First-principles data

According to HISS, N on O's site in amorphous InGaZnO4 (cooled at 3 K/ps) (at an O site originally bonded to Ga at 1.85 Å, Zn at 1.97 Å, Zn at 2.14 Å, In at 2.21 Å, Fermi level at the conduction band minimum, against ½N2 and ½O2) (remark: a learned potential made the glass; not checked against measurements, and a related check on crystals missed; one site in one model; includes a lasting rearrangement of the glass) has a formation energy (charge +1) of 6.50 eV.
According to r2SCAN+rVV10//rev-vdW-DF2, atomic O adsorbed on Ru(0001) precovered with 1.3 chd per nm² (1.59 nm² cell, chd: 1,3-cyclohexadiene) (remark: the same calculation in rev-vdW-DF2 missed its lab check on clean surfaces; the search may have missed a lower arrangement of the layer) has a formation energy (against H2O(g) and H2(g)) of -0.70 eV.
According to rev-vdW-DF2, adsorbed Mo(C<sub>6</sub>H<sub>6</sub>) on Mo(321) (remark: this method missed its lab check) has a formation energy (against Mo(s), CH4(g) and H2(g)) of 4.28 eV.
According to RPBE//rev-vdW-DF2, atomic oxygen adsorbed on rhodium (111) with chlorine preadsorbed at 4.0 atoms/nm² (1.01 nm² cell) (remark: the same calculation in rev-vdW-DF2 missed its lab check on clean surfaces) has a formation energy (against H2O(g) and H2(g)) of 0.98 eV and a change in adsorption energy from the clean surface (positive if weaker) of 0.37 eV.